Simulation summary

Ni incorporated on the Pd sublattice (Ni_Pd) in FeSi-type PdAl (substitution level 1/16) was studied in LDA (remark: doubtful: it includes the strain energy of another functional's geometry), where its substitution energy E_sub equals 0.74 eV.
Within r2SCAN, CsVS2(100) (space group C2/c) (film thickness 10.2 Å) is found to have a surface formation energy of 0.26 J m-2.
Ba2Ag6In (space group P-3m1) was studied in OFR2, where its DOS within ~0.4 eV of EF equals 0.426 states/eV per atom.
Within r2SCAN+SOC, Rh2Pt(101) (space group I4/mmm) (film thickness 10.5 Å) is found to have a DOS within ~0.2 eV of EF of 1.493 states/eV per atom.
Neutral antisite Si on the Ru sublattice (Si_Ru) in SrRuSi3 (space group I4mm) (relative to the pure elements, supercell of 25 atoms) was studied in r2SCAN+SOC (remark: doubtful: it includes the strain energy of another functional's geometry), where its ΔEf equals 1.13 eV.
Within r2SCAN+SOC, Cu incorporated on the Pd sublattice (Cu_Pd) in YPdZnGe2 (space group I-4m2) (substitution level 1/5) is found to have a DOS within ~0.4 eV of EF of 0.202 states/eV per atom.
The (010) surface of Pb5SSe2Te2 (space group Imm2) (9.3 Å film) was studied in HSE06 (remark: doubtful: it includes the strain energy of another functional's geometry), where its surface formation energy equals 0.18 J m-2.
Within r2SCAN, Pb incorporated on the Ga sublattice (Pb_Ga) in In2GaAlAs4 (space group I-42m) (substitution level 1/5) is found to have a cell parameter a of 5.925 Å, a lattice parameter c of 11.90 Å, an average distance from the dopant site to its 4 nearest neighbors of 2.776 Å and a ΔV/V (per-atom volumes) of 2.424 %.